We ran PET-MAD-S 1.6+D3(BJ) (machine-learned potential) on CdZnS2(11-20) surface (P3m1) (5.9 Å slab) and found that its surface energy γ is 0.57 J/m^2.
When the (110) surface of NiCu2 (Immm) (10.2 Å film) is calculated with EAM (force field), the surface energy γ is 2.32 J/m^2.
When orthorhombic rhodium germanide(001) surface (6.5 Å slab) is calculated with PET-OMat-S (machine-learned potential), the surface energy γ is 1.36 J/m^2.
We ran PET-OMat-S (machine-learned potential) on HfZr3N4(100) surface (Imm2) (7.9 Å slab) and found that its surface energy γ is 1.95 J/m^2.
When NiZnS4(010) surface (P21/c) (8.6 Å slab) is calculated with r2SCAN, the surface energy γ is 0.33 J/m^2.
When ThCoSi3(100) surface (I4mm) (8.3 Å slab) is calculated with PBEsol, the surface energy γ is 1.56 J/m^2.
We ran r2SCAN on RuFe2Ni(110) surface (P4/mmm) (4.2 Å slab) (remark: doubtful: it includes the strain energy of another functional's geometry) and found that its surface energy γ is 2.07 J/m^2.
We ran r2SCAN on the (100) surface of PtPdGeSi (Pmn21) (7.2 Å film) and found that its surface energy γ is 1.39 J/m^2.
When AuAgAl(11-20) surface (R3m) (4.4 Å slab) is calculated with r²SCAN+rVV10 (remark: doubtful: it includes the strain energy of another functional's geometry), the surface energy γ is 1.31 J/m^2.
When ZrTiSi4(010) surface (Amm2) (7.2 Å slab) is calculated with LDA (remark: doubtful: it includes the strain energy of another functional's geometry), the surface energy γ is 2.32 J/m^2.
In the lab, SiO2 (amorphous) shows a mean surface energy of 0.259 J/m² (296 K, heat of solution). We ran PET-MAD-S 1.6 (machine-learned potential) on the (100) face of stishovite (silicon dioxide) (12.7 Å slab) and found that its surface energy γ is 1.27 J/m^2.
We ran rev-vdW-DF2 on Sn2Ge4Se3Te3(010) surface (Cm) (6.3 Å slab) (remark: doubtful: it includes the strain energy of another functional's geometry) and found that its surface energy γ is 0.49 J/m^2.
When the (101) surface of L10 NiFe (P4/mmm) (6.2 Å film) is calculated with LDA (remark: doubtful: it includes the strain energy of another functional's geometry), the surface energy γ is 2.92 J/m^2.
We ran PBEsol on the (11-20) surface of VSiC2 (P3m1) (6.2 Å film) and found that its surface energy γ is 2.41 J/m^2.
We ran PBEsol on the (11-20) surface of HfVN2 (P-6m2) (5.9 Å film) and found that its surface energy γ is 2.38 J/m^2.
When the (11-20) surface of InGaNAs (P3m1) (5.6 Å film) is calculated with PBE, the surface energy γ is 0.07 J/m^2.
We ran SevenNet-0 (machine-learned potential) on Fe3CoNi2(010) surface (C2/m) (5.4 Å slab) and found that its surface energy γ is 2.07 J/m^2.
We ran SCAN on the (100) surface of Si2CGe (P-4m2) (12.2 Å film) (remark: doubtful: it includes the strain energy of another functional's geometry) and found that its surface energy γ is 0.75 J/m^2.
We ran PBE on rutile hafnia(100) surface (4.9 Å slab) and found that its surface energy γ is 1.17 J/m^2.
When MgO (Fm-3m) is measured, the surface energy is 1.2 J/m² (experimental). We ran PBEsol on the (11-20) surface of wurtzite MgO (P63mc) (16.5 Å film) and found that its surface energy γ is 1.47 J/m^2.
When LaSH(100) surface (P4/nmm) (16.3 Å slab) is calculated with r2SCAN, the surface energy γ is 1.03 J/m^2.
Experimentally, ZnTe (F-43m) has a surface energy of 0.56 J/m² ((110) face, fracture energy, fracture experiments). When wurtzite zinc telluride(10-10) surface (3.7 Å slab) is calculated with MACE-MPA-0+D3(BJ) (machine-learned potential), the surface energy γ is 0.34 J/m^2.
When ScCuSi(10-10) surface (P-62m) (16.4 Å slab) is calculated with PW91 (remark: doubtful: it includes the strain energy of another functional's geometry), the surface energy γ is 1.91 J/m^2.
When CoPd(100) surface (Pmmn) (5.3 Å slab) is calculated with optB88-vdW (remark: doubtful: it includes the strain energy of another functional's geometry), the surface energy γ is 2.09 J/m^2.